At the DFT-r2SCAN level, the (110) surface of Mg2YAu (Cmcm) (12.1 Å film) shows a mean NN distance of 2.782 Å, a separation of the film's two opposite outermost atomic planes of 10.82 Å and a minimum nearest-neighbour distance of 2.663 Å.

According to DFT-PBEsol, a (110) surface slab of Ti3WRu2 (about 9 Å thick, with iridium in place of the outermost ruthenium) has a vacuum work function of 4.60 eV.

According to N12, a (110)-oriented surface of Pt3Sn2 (Pnma) (slab thickness = 8.9 Å) has a density of states within about 0.2 eV of the Fermi energy of 0.545 states/eV per atom.

According to DFT-HSE06, GaBN2 (P-4m2) has a cell volume per atom of 8.3 A^3/atom.

At the r²SCAN+SOC level, a neutral missing lanthanum atom in BaCaLa (P4/nmm) (relative to the pure elements, supercell of 24 atoms) shows a formation enthalpy of 1.29 eV.

At the PBEsol+DMFT level, Zr3TiGe2 (Fmm2) shows a calculated band gap Eg of 0.00 eV.

According to DFT-r2SCAN, a (101)-oriented surface of Pt4GaSn (P4/mmm) (slab thickness = 6.8 Å) (remark: doubtful) has a density of states within about 0.2 eV of the Fermi energy of 0.395 states/eV per atom.

At the DFT-r2SCAN level, a neutral missing sulfur atom (4-fold site) in KAlS2 (C2) (periodic cell with 32 atoms) shows a calculated largest Eg near the Fermi energy of 2.866 eV and a calculated E_LUMO − E_HOMO of 2.866 eV.

According to DFT-PBEsol, YCu2As2 (P-3m1) has a density of states within about 0.4 eV of the Fermi energy of 0.433 states/eV per atom.

According to DFT-r2SCAN, a (100)-oriented surface of WCo2Ni (I-4m2) (slab thickness = 3.5 Å) has a calculated band gap Eg of 0.00 eV.

At the r²SCAN+rVV10+SOC level, tellurium-site selenium in ScPd5Te (P4/mmm) (substitution level 1/4) shows a density of states within about 0.4 eV of the Fermi energy of 0.364 states/eV per atom.

At the mBEEF level, the neutral hydrogen interstitial in Cu8Sb (I4/mmm) (periodic cell with 27 atoms) shows a density of states within about 0.4 eV of the Fermi energy of 0.286 states/eV per atom.

According to DFT-r2SCAN, a (11-20)-oriented surface of Ga2Al2N3P (R3m) (slab thickness = 6.5 Å) has a mean NN distance of 1.908 Å, a separation of the film's two opposite outermost atomic planes of 6.436 Å and a minimum nearest-neighbour distance of 1.804 Å.

According to DFT-HSE06, CrMoPt6 (P-6m2) (remark: doubtful) has a cell volume per atom of 15.0 A^3/atom.

At the DFT-r2SCAN level, SrMgAgAl2 (Imm2) shows an a-axis length of 4.423 Å, a cell parameter along the b axis of 4.557 Å, a lattice parameter c of 11.60 Å, a mass per unit volume of 3.890 g/cm3, a mean NN distance of 2.822 Å and a minimum nearest-neighbour distance of 2.617 Å.

At the SCAN level, a neutral missing hafnium atom (site 3 of 3) in Hf3ZrC2N2 (P4mm) (relative to the pure elements, supercell of 32 atoms) (remark: doubtful: it includes the strain energy of another functional's geometry) shows a formation enthalpy of 3.96 eV.

At the evGW0@r²SCAN level, Hg3ZnS4 (P-43m) shows a calculated largest Eg near the Fermi energy of 0.573 eV and a calculated E_LUMO − E_HOMO of 0.573 eV.

According to DFT-PBEsol, WS2O (P6/mmm) has a cell volume per atom of 22.6 A^3/atom.

According to DFT-HSE06, a (010)-oriented surface of Sn2BiSbSe5 (Cm) (slab thickness = 5.8 Å) has a calculated band gap Eg of 1.61 eV.

At the DFT (LDA) level, an ultrathin sheet of Li2PdBr6 (P-31m) (4L) shows a cleavage energy Ecl of 0.10 J/m².

According to SG4, BaSr5O6 (C2/m) (remark: doubtful) has a conduction-band effective mass of 0.51 m₀.

At the v2-sregTM level, the (010) surface of ZrNb2C3 (Immm) (9.0 Å film) shows a calculated band gap Eg of 0.00 eV.

According to DFT-HSE06, a (11-20)-oriented surface of Ta7Mo (R-3m) (slab thickness = 9.2 Å) has a calculated band gap Eg of 0.00 eV.

At the PBEsol+SOC level, a neutral missing indium atom in AgInSeO5 (C2/c) (periodic cell with 32 atoms) (remark: doubtful: the moment doesn't fit the electron count, so bands are partly filled on this k-mesh) shows a net spin magnetization integrated over the cell of 2.202 μ_B, a largest on-site spin moment of 0.475 μ_B and a magnitude of the largest atomic orbital magnetic moment of 0.097 μ_B.

At the DFT-PBEsol level, Sc2PBi (P6_3/mmc) shows a density of states within about 0.2 eV of the Fermi energy of 0.660 states/eV per atom, a G_VRH of 23.58 GPa, a VRH Young's modulus of 64.56 GPa, an elastic stiffness c11 of 90.78 GPa, an elastic stiffness c12 of 75.61 GPa and an elastic stiffness c13 of 71.10 GPa.

According to DFT-r2SCAN, sulfur-site selenium in Ti5As2S (Pbam) (substitution level 1/4) has a density of states within about 0.4 eV of the Fermi energy of 0.694 states/eV per atom.

At the r²SCAN+rVV10 level, gallium-site lead in chromium gallium carbide MAX phase (P6_3/mmc) (substitution level 1/8) shows a density of states within about 0.4 eV of the Fermi energy of 0.705 states/eV per atom, a spin polarization near EF of 55.13 %, a net spin magnetization integrated over the cell of 31.66 μ_B and a largest on-site spin moment of 2.119 μ_B.

At the DFT-r2SCAN level, oxygen-site nitrogen in Zr2O (P-3m1) (substitution level 1/9) shows an a-axis length of 3.283 Å, a lattice parameter c of 5.183 Å, a mean dopant–neighbour distance over the 6 closest atoms of 2.281 Å and a relative change in volume per atom of 0.202 %.

At the DFT-r2SCAN level, a neutral platinum interstitial in Sr4PtAg (P4/mmm) (periodic cell with 24 atoms) shows a density of states within about 0.4 eV of the Fermi energy of 0.572 states/eV per atom.

At the PET-OMat-S (machine-learned potential) level, neutral tellurium on the manganese site (next to 6 Te and 1 Ti) in Mn2TiCrTe6 (R3) (relative to the pure elements, supercell of 30 atoms) shows a formation enthalpy of 1.52 eV.

At the DFT-r2SCAN level, neutral ruthenium on the lanthanum site in La2RuPd (Fm-3m) (relative to the pure elements, supercell of 32 atoms) (remark: doubtful) shows a formation enthalpy of 2.44 eV.

At the SCAN+rVV10 level, neutral aluminum on the arsenic site in InAl4AsSb4 (R3m) (periodic cell with 70 atoms) (remark: doubtful: the moment doesn't fit the electron count, so bands are partly filled on this k-mesh) shows a net spin magnetization integrated over the cell of 1 μ_B and a largest on-site spin moment of 0.081 μ_B.